Crystal  Symmetry  System  Functional  Remark  Result
Si₄Ge₃C  #215  +3% biaxial strain in the (111) plane  PBEsol  -  atomic volume 18.8 Å3/atom
Mg5AgAuZn5  Pm  -1.5% biaxial strain in the (010) plane, other dimensions held  PBEsol  -  mean nearest-neighbor separation 2.739 Å; d_min(Zn–first shell) 2.661 Å; maximum first-shell bond length around zinc 3.053 Å
InPdPrO₄  #107  -  r²SCAN  doubtful: it includes the strain energy of another functional's geometry  heat of formation -1.91 eV per atom
niobium arsenide  #109  -  PBEsol  -  shear modulus (VRH average) 94.99 GPa; VRH Young's modulus 241.9 GPa; elastic stiffness c11 291.1 GPa; elastic stiffness c12 155.1 GPa; elastic stiffness c13 122.6 GPa; elastic stiffness c33 235.0 GPa